Calculated properties

At the HSE06+rVV10 on r²SCAN+rVV10 geometries level, one palladium atom on an unsupported 1H-phase MoS₂ monolayer with one sulfur vacancy on the upper side (remark: not checked against measurements) shows a barrier to pass through the sheet from where it lands (from above) of 5.78 eV and a barrier to pass through the sheet from where it lands (from below) of 3.74 eV.

According to transition-state theory on rev-vdW-DF2 on r²SCAN+rVV10 geometries, one H2 molecule in a-SiO₂ with OH:Si = 1:6 (Si₃₆O₇₅H₆ cell) (remark: not checked against measurements; the glass is a bond-switching model; uncertain by an order of magnitude or more; a real film may be far more permeable) has a log10 of the permeability in mol/(m s Pa) (dilute gas, 25 °C, median over 5 cells) of -21.4, a log10 of the permeability in mol/(m s Pa) (dilute gas, 200 °C, median over 5 cells) of -18.4 and a log10 of the permeability in mol/(m s Pa) (dilute gas, 400 °C, median over 5 cells) of -16.9.

At the LDA level, polar orthorhombic (Pca21) Hf0.5Zr0.5O2 with Gd on 12.5% of the cation sites, Si on 6.25% of the cation sites and compensating vacancies on 3.12% of the O sites (stress-free, one quasi-random Hf13Zr13Gd4Si2O62 cell, uniform polarization reversal with oxygen crossing the cation planes, through Pbcm) (remark: the same calculation in r2SCAN+rVV10 missed its lab check; a more distorted form of the stress-free polar phase is lower; real films switch at far lower fields) shows an intrinsic coercive field from the path's steepest slope (forward) of 21.3 MV/cm and an intrinsic coercive field from the path's steepest slope (backward) of 28.1 MV/cm.

According to RPBE + Boltzmann transport, Li in Im3̄m, No. 229 has a phonon-limited resistivity at 295 K of 10.3 μΩ cm, a phonon-limited resistivity at 373 K of 13.3 μΩ cm and a phonon-limited resistivity at 673 K of 24.3 μΩ cm.

At the r²SCAN+rVV10 level, a bilayer of WSSe (S-W-Se from the bottom) on MoSSe (Se-Mo-S from the bottom) in AbA AcA stacking (sites lettered from the bottom, anions in capitals, strained to a common lattice) (remark: not checked against measurements) shows an energy relative to AbA BaB stacking of 70.40 meV per unit cell, an interlayer spacing between the facing atomic planes of 3.673 Å and an electrostatic potential step (vacuum above minus below) of -8.1 mV.

According to HSE06 ΔSCF on r²SCAN+rVV10 geometries, an O atom (in C5H8O2; bonded to H and C; accepting an H bond from N, donating an H bond to O) of reacted acetylacetone (enol) (inserted into a surface Si-Si bond) on Si(100)-(2×1):H,NH₂ with one of each on every dimer and all NH₂ along the same edge of the row (areal coverage of 0.85 per square nanometer) (remark: other products may be lower) has a core-level O 1s binding energy (from the vacuum level of the adsorbate-free surface, calibrated to one measured line) of 537.16 eV.

According to r²SCAN ΔSCF, an In atom (neighbours O at 2.00, 2.05, 2.09 and 2.21 Å; nearest metal Zn at 2.96 Å; 2.36 Å from the defect) at an O vacancy (charge +2; the missing O was bonded to 3 In and 1 Zn; nearest metals In at 2.2 Å, Zn at 2.3 Å, In at 2.4 Å, In at 2.6 Å and Ga at 3.1 Å) in InGaZnO₄ in the amorphous state (remark: not checked against measurements; a learned potential made the glass; without the cell's charged background, about 0.2 eV higher per unit of positive charge) has a core-level In 3d binding-energy shift (relative to its element's mean in the defect-free film) of 0.66 eV.

According to RPBE ΔSCF on r²SCAN+rVV10 geometries, a surface Ti atom (bonded to 8 Si, and to In of the adsorbate; 0.1 Å below the adsorbate-free surface's top heavy atom) beside reacted InMe3 (split into C2H6In (on Si and Ti) and CH3 (on Si)) on bare (001) surface of C54-TiSi₂ (areal coverage of 0.64 per square nanometer) (remark: its lab check passed, but had no case like this; the thin slab distorts; the surface is metastable, as it has a lower form; other products may be lower) has a core-level Ti 2p3/2 binding-energy shift (relative to the substrate's own line) of 0.44 eV.

At the PBEsol level, La on Ti's site in a stack of monoclinic HfO₂(010) between TiN(001) electrodes with 3.7 more O per nm² (interface 1, electrode-side interfacial plane, coordination 5 N + 1 O, 9.4×10^13 cm^-2) (remark: one site in one model) shows a Bader charge of the La atom of 1.81 e.

According to r²SCAN molecular dynamics, the recoil ejection of NH2 from the surface of NH₂/NH-terminated amorphous Si₃N₄ after structural rearrangement (individual trajectory after a 6.206 eV surface-normal kick toward the vacuum on NH₂ as a whole, linked to the slab by 1 N–Si bond, its N located 0.75 Å below the uppermost atom, 1.16 nm² cell at 0 K) (remark: a learned potential made the glass) has a gain in potential energy (at 6.34 fs) of 1.63 eV, a gain in potential energy (at 15.1 fs) of 3.37 eV, a gain in potential energy (at 25.6 fs) of 4.55 eV, a gain in potential energy (at 42.1 fs) of 5.10 eV and a gain in potential energy (at 61.12 fs) of 5.32 eV.

According to one-shot HSE06 on r²SCAN+rVV10 orbitals and geometries, a free-standing (001) film of 6 cation layers cut from polar orthorhombic (Pca21) ZrO2 (polar axis c, with 3 H2O taken up on each face and 1 × (H⁺ taken off on the positive face and H⁺ added on the negative face) per 27 Å² cell) (remark: not checked against measurements; some molecules are loosely bound and turn easily; sensitive to the arrangement of H; the k-mesh can miss a band edge) has an electron affinity (from the bulk band edge, polarization's positive face) of 1.48 eV and an electron affinity (from the bulk band edge, polarization's negative face) of 0.58 eV.

At the rev-vdW-DF2 level, the band of the C-C stretch of CH bonded to two C and Hf (mixed with the bend of CH bonded to two C and Hf; the 4th highest in wavenumber of 4 such; one mode per cell) at the reacting site after the step O-H* + Hf(MeCp)2Me(OMe) → O-Hf(MeCp)2(OMe)* + CH4 on hydroxylated α-Al₂O₃(0001) (15.3 bridging OH/nm²) (computational cell 1.4 nm² in area) (remark: such values missed their lab check in r2SCAN+rVV10; the product may have lower forms) shows a harmonic wavenumber of 1247 cm-1.

At the PBE0-D3(BJ)//ωB97X-D3(BJ) level, the gas-phase dissociative ionization e⁻ + PO2(OH) → PO2⁺ + OH + 2 e⁻ (remark: not checked against measurements) shows a thermochemical threshold energy at 0 K of 15.34 eV.

At the r²SCAN-D4//PBE0-D3(BJ) level, the gas-phase reaction HfCl3(hmds) → HfCl3 + hmds (hmds: bis(trimethylsilyl)amido) (remark: not checked against measurements) shows a bond dissociation enthalpy at 298 K of 454.1 kJ/mol.

According to r²SCAN+rVV10//rev-vdW-DF2, the reaction Ta(NH3)Cp(CO)* → TaCp(CO)* + NH3* on N-terminated ε-TaN(10-11) (remark: the same calculation in rev-vdW-DF2 missed its lab check; the barrier may be far too high, as the path may not begin at the reactant's lowest pose) has an activation barrier from the adsorbed reactant of 0.64 eV.

At the r²SCAN level, interstitial H at the coincidence interface of IrAl(110) with Ta-terminated WC-type TaN(0001) (one solute atom per 1.14 nm², matched at 9:16 surface cells, rotated by 5.9°, TaN strained by -0.4% and -4.2%) (remark: not checked against measurements; an idealized interface, with no sites tried inside the TaN; the host has moments that may be an artifact; the conductor would break within itself first) shows a free-surface segregation energy from an interstitial site in bulk IrAl (negative if bound) (solute on the TaN fracture surface) of -3.16 eV.